First-principles data

polar orthorhombic (Pca21) HfO2 with Ba on 6.25% of the cation sites and compensating vacancies on 3.12% of the O sites (clamped to the polar phase's (111) plane at 0% biaxial strain, in its own lowest orientation, one quasi-random Hf30Ba2O62 cell) was studied in r2SCAN+rVV10, where its mean Bader charge on Ba atoms equals 1.53 e, its mean Bader charge on Hf atoms equals 2.72 e and its mean Bader charge on O atoms equals -1.36 e.
Ba-substituted Pbca Hf₀.₅Zr₀.₅O₂ (antipolar orthorhombic), Ba/(all cations) = 6.25%, compensating O vacancy site fraction = 3.12% (lattice-matched to the polar phase's (001) plane under 0% biaxial strain, own minimum-energy orientation, cation disorder from a single Hf₁₅Zr₁₅Ba₂O₆₂ SQS) was studied in r2SCAN+rVV10, where its mean Bader charge on Ba atoms equals 1.54 e, its mean Bader charge on Hf atoms equals 2.72 e, its mean Bader charge on Zr atoms equals 2.68 e and its mean Bader charge on O atoms equals -1.35 e.